Calculated properties

[scalar-relativistic Hartree-Fock] free pair of neutral calcium and xenon atoms, state: lowest found, energy reference: free atoms (remark: not checked against measurements): pair interaction energy at an interatomic distance of 0.6 Å = 1066.0 eV, pair interaction energy at an interatomic distance of 0.7 Å = 646.2 eV, pair interaction energy at an interatomic distance of 0.8 Å = 421.4 eV, pair interaction energy at an interatomic distance of 0.9 Å = 289.2 eV, pair interaction energy at an interatomic distance of 1 Å = 204.2 eV, pair interaction energy at an interatomic distance of 1.1 Å = 143.4 eV
[scalar-relativistic LDA] an isolated pair of neutral H and Ir atoms, lowest electronic state found, relative to the separate atoms (remark: not checked against measurements; lacks spin-orbit coupling, which matters here): pair interaction energy at an interatomic distance of 1 Å = 3.948 eV, pair interaction energy at an interatomic distance of 1.1 Å = 0.191 eV, pair interaction energy at an interatomic distance of 1.2 Å = -2.019 eV, pair interaction energy at an interatomic distance of 1.3 Å = -3.253 eV
[scalar-relativistic CCSD(T)] an isolated pair of neutral He and F atoms, lowest electronic state found, relative to the separate atoms (remark: not checked against measurements): pair interaction energy at an interatomic distance of 0.05 Å = 3830.8 eV, pair interaction energy at an interatomic distance of 0.07 Å = 2469.7 eV, pair interaction energy at an interatomic distance of 0.1 Å = 1502.4 eV, pair interaction energy at an interatomic distance of 0.125 Å = 1074.2 eV, pair interaction energy at an interatomic distance of 0.15 Å = 799.4 eV, pair interaction energy at an interatomic distance of 0.2 Å = 473.7 eV
[scalar-relativistic PBE0] free pair of neutral calcium and iodine atoms, state: lowest found, energy reference: free atoms (remark: not checked against measurements): pair interaction energy at an interatomic distance of 1.2 Å = 88.82 eV, pair interaction energy at an interatomic distance of 1.3 Å = 61.98 eV, pair interaction energy at an interatomic distance of 1.4 Å = 43.80 eV, pair interaction energy at an interatomic distance of 1.5 Å = 30.79 eV, pair interaction energy at an interatomic distance of 1.6 Å = 21.41 eV, pair interaction energy at an interatomic distance of 1.8 Å = 9.383 eV
[scalar-relativistic MP2] free pair of neutral hydrogen and fluorine atoms, state: lowest found, energy reference: free atoms (remark: not checked against measurements): pair interaction energy at an interatomic distance of 0.05 Å = 1930.2 eV, pair interaction energy at an interatomic distance of 0.07 Å = 1246.0 eV, pair interaction energy at an interatomic distance of 0.1 Å = 759.5 eV, pair interaction energy at an interatomic distance of 0.125 Å = 544.3 eV, pair interaction energy at an interatomic distance of 0.15 Å = 406.3 eV, pair interaction energy at an interatomic distance of 0.2 Å = 241.6 eV
[scalar-relativistic ωB97M-V] free pair of neutral rhodium and osmium atoms, state: lowest found, energy reference: free atoms (remark: not checked against measurements; lacks spin-orbit coupling, which matters here): pair interaction energy at an interatomic distance of 1.8 Å = 1.127 eV, pair interaction energy at an interatomic distance of 2 Å = -1.599 eV, pair interaction energy at an interatomic distance of 2.2 Å = -2.416 eV
[scalar-relativistic r2SCAN] an isolated pair of neutral Co and Mo atoms, lowest electronic state found, relative to the separate atoms (remark: not checked against measurements; r2SCAN's free Co atom has a configuration that isn't the lowest in CCSD(T)): pair interaction energy at an interatomic distance of 1.5 Å = 5.198 eV, pair interaction energy at an interatomic distance of 1.6 Å = 2.293 eV, pair interaction energy at an interatomic distance of 1.8 Å = -0.096 eV, pair interaction energy at an interatomic distance of 2 Å = -0.928 eV
[scalar-relativistic LDA] free pair of neutral rubidium and tellurium atoms, state: lowest found, energy reference: free atoms (remark: not checked against measurements): pair interaction energy at an interatomic distance of 0.3 Å = 11214.3 eV, pair interaction energy at an interatomic distance of 0.35 Å = 7679.3 eV, pair interaction energy at an interatomic distance of 0.4 Å = 5316.6 eV, pair interaction energy at an interatomic distance of 0.45 Å = 3770.9 eV, pair interaction energy at an interatomic distance of 0.5 Å = 2769.6 eV, pair interaction energy at an interatomic distance of 0.6 Å = 1606.0 eV
[scalar-relativistic MP2] free pair of neutral potassium and bromine atoms, state: lowest found, energy reference: free atoms (remark: not checked against measurements): pair interaction energy at an interatomic distance of 0.9 Å = 191.8 eV, pair interaction energy at an interatomic distance of 1 Å = 128.7 eV, pair interaction energy at an interatomic distance of 1.1 Å = 86.31 eV, pair interaction energy at an interatomic distance of 1.2 Å = 58.24 eV, pair interaction energy at an interatomic distance of 1.3 Å = 40.53 eV, pair interaction energy at an interatomic distance of 1.4 Å = 29.24 eV
[scalar-relativistic LDA] an isolated pair of neutral Ar and Pt atoms, lowest electronic state found, relative to the separate atoms (remark: not checked against measurements; lacks spin-orbit coupling, which matters here): pair interaction energy at an interatomic distance of 1.6 Å = 6.796 eV, pair interaction energy at an interatomic distance of 1.8 Å = 1.411 eV, pair interaction energy at an interatomic distance of 2 Å = -0.333 eV, pair interaction energy at an interatomic distance of 2.2 Å = -0.655 eV, pair interaction energy at an interatomic distance of 2.4 Å = -0.508 eV, pair interaction energy at an interatomic distance of 2.6 Å = -0.267 eV
[scalar-relativistic CCSD(T)] free pair of neutral aluminum and tellurium atoms, state: lowest found, energy reference: free atoms (remark: not checked against measurements; less sure, as one determinant describes the pair poorly): pair interaction energy at an interatomic distance of 0.5 Å = 1279.4 eV
[scalar-relativistic LDA] free pair of neutral calcium and rhenium atoms, state: lowest found, energy reference: free atoms (remark: not checked against measurements): pair interaction energy at an interatomic distance of 0.3 Å = 8523.5 eV, pair interaction energy at an interatomic distance of 0.35 Å = 5692.6 eV, pair interaction energy at an interatomic distance of 0.4 Å = 3907.6 eV, pair interaction energy at an interatomic distance of 0.45 Å = 2736.3 eV, pair interaction energy at an interatomic distance of 0.5 Å = 1963.5 eV, pair interaction energy at an interatomic distance of 0.6 Å = 1081.3 eV
[scalar-relativistic MP2] free pair of neutral titanium and gallium atoms, state: lowest found, energy reference: free atoms (remark: not checked against measurements): pair interaction energy at an interatomic distance of 2 Å = 0.772 eV, pair interaction energy at an interatomic distance of 2.2 Å = -0.165 eV
[scalar-relativistic MP2] free pair of neutral oxygen and barium atoms, state: lowest found, energy reference: free atoms (remark: not checked against measurements): pair interaction energy at an interatomic distance of 0.2 Å = 8069.9 eV, pair interaction energy at an interatomic distance of 0.25 Å = 4966.5 eV, pair interaction energy at an interatomic distance of 0.3 Å = 3282.5 eV, pair interaction energy at an interatomic distance of 0.35 Å = 2289.1 eV, pair interaction energy at an interatomic distance of 0.4 Å = 1638.0 eV, pair interaction energy at an interatomic distance of 0.45 Å = 1186.2 eV
[scalar-relativistic Hartree-Fock] free pair of neutral chlorine and thallium atoms, state: lowest found, energy reference: free atoms (remark: not checked against measurements): pair interaction energy at an interatomic distance of 0.3 Å = 8044.5 eV, pair interaction energy at an interatomic distance of 0.35 Å = 5433.4 eV, pair interaction energy at an interatomic distance of 0.4 Å = 3781.0 eV, pair interaction energy at an interatomic distance of 0.45 Å = 2691.0 eV, pair interaction energy at an interatomic distance of 0.5 Å = 1962.1 eV, pair interaction energy at an interatomic distance of 0.6 Å = 1116.1 eV
[scalar-relativistic ωB97M-V] free pair of neutral chromium and strontium atoms, state: lowest found, energy reference: free atoms (remark: not checked against measurements): pair interaction energy at an interatomic distance of 0.25 Å = 9488.1 eV, pair interaction energy at an interatomic distance of 0.3 Å = 6275.7 eV, pair interaction energy at an interatomic distance of 0.35 Å = 4246.0 eV, pair interaction energy at an interatomic distance of 0.4 Å = 2912.7 eV, pair interaction energy at an interatomic distance of 0.45 Å = 2076.7 eV, pair interaction energy at an interatomic distance of 0.5 Å = 1528.7 eV
[scalar-relativistic r2SCAN] free pair of neutral zirconium and osmium atoms, state: lowest found, energy reference: free atoms (remark: not checked against measurements; r2SCAN's free Zr atom has a configuration that isn't the lowest in CCSD(T); lacks spin-orbit coupling, which matters here): pair interaction energy at an interatomic distance of 1.1 Å = 132.3 eV, pair interaction energy at an interatomic distance of 1.2 Å = 77.95 eV, pair interaction energy at an interatomic distance of 1.3 Å = 44.39 eV, pair interaction energy at an interatomic distance of 1.4 Å = 23.55 eV, pair interaction energy at an interatomic distance of 1.5 Å = 10.71 eV, pair interaction energy at an interatomic distance of 1.6 Å = 2.963 eV
[scalar-relativistic MP2] free pair of neutral argon and potassium atoms, state: lowest found, energy reference: free atoms (remark: not checked against measurements): pair interaction energy at an interatomic distance of 2.8 Å = 0.252 eV, pair interaction energy at an interatomic distance of 3 Å = 0.146 eV, pair interaction energy at an interatomic distance of 3.25 Å = 0.084 eV, pair interaction energy at an interatomic distance of 3.5 Å = 0.053 eV
[scalar-relativistic Hartree-Fock] an isolated pair of neutral Cr and Hg atoms, lowest electronic state found, relative to the separate atoms (remark: not checked against measurements): pair interaction energy at an interatomic distance of 0.3 Å = 10611.9 eV, pair interaction energy at an interatomic distance of 0.35 Å = 7065.0 eV, pair interaction energy at an interatomic distance of 0.4 Å = 4811.4 eV, pair interaction energy at an interatomic distance of 0.45 Å = 3387.9 eV, pair interaction energy at an interatomic distance of 0.5 Å = 2456.4 eV, pair interaction energy at an interatomic distance of 0.6 Å = 1352.3 eV
[scalar-relativistic CCSD(T)] isolated neutral Tc–Tc diatomic system, state: lowest found, energy reference: free atoms (remark: not checked against measurements): pair interaction energy at an interatomic distance of 1.8 Å = -2.392 eV, pair interaction energy at an interatomic distance of 2 Å = -2.551 eV
[scalar-relativistic CCSD(T)] free pair of neutral boron and yttrium atoms, state: lowest found, energy reference: free atoms (remark: not checked against measurements): pair interaction energy at an interatomic distance of 1.5 Å = 3.293 eV, pair interaction energy at an interatomic distance of 1.6 Å = 1.648 eV, pair interaction energy at an interatomic distance of 1.8 Å = -0.158 eV, pair interaction energy at an interatomic distance of 2 Å = -1.586 eV
[scalar-relativistic PBE0] free pair of neutral indium and hafnium atoms, state: lowest found, energy reference: free atoms (remark: not checked against measurements; lacks spin-orbit coupling, which matters here): pair interaction energy at an interatomic distance of 1.8 Å = 10.13 eV, pair interaction energy at an interatomic distance of 2 Å = 3.953 eV, pair interaction energy at an interatomic distance of 2.2 Å = 0.951 eV, pair interaction energy at an interatomic distance of 2.4 Å = -0.581 eV, pair interaction energy at an interatomic distance of 2.6 Å = -1.285 eV
[scalar-relativistic r2SCAN] an isolated pair of neutral K and Hg atoms, lowest electronic state found, relative to the separate atoms (remark: not checked against measurements): pair interaction energy at an interatomic distance of 0.7 Å = 700.7 eV, pair interaction energy at an interatomic distance of 0.8 Å = 420.9 eV, pair interaction energy at an interatomic distance of 0.9 Å = 261.9 eV, pair interaction energy at an interatomic distance of 1 Å = 168.9 eV, pair interaction energy at an interatomic distance of 1.1 Å = 112.0 eV, pair interaction energy at an interatomic distance of 1.2 Å = 75.59 eV
[scalar-relativistic r2SCAN] an isolated pair of neutral N and Sn atoms, lowest electronic state found, relative to the separate atoms (remark: not checked against measurements): pair interaction energy at an interatomic distance of 0.45 Å = 991.3 eV, pair interaction energy at an interatomic distance of 0.5 Å = 734.6 eV, pair interaction energy at an interatomic distance of 0.6 Å = 410.9 eV, pair interaction energy at an interatomic distance of 0.7 Å = 240.1 eV, pair interaction energy at an interatomic distance of 0.8 Å = 146.0 eV, pair interaction energy at an interatomic distance of 0.9 Å = 91.46 eV